Calculated properties

the Mo vacancy on Si-terminated C11b MoSi2(112) (top atoms shifted to the lowest form found in the cut's own cell) was studied in r2SCAN meta-GGA (remark: this method missed its lab check on pure metals' adatoms; its lowest form is Si vacancy plus Mo vacancy plus Si adatom; a lower path may exist; a lower form of the defect may exist; may depend on the cell's size; uses lower magnetic states in which it wasn't relaxed; this form of the face wouldn't be stable in equilibrium; may not be converged with the cell's size), where its activation energy for diffusion perpendicular to [11-1] (formation + migration), stoichiometric crystal at 300 °C equals 5.67 eV.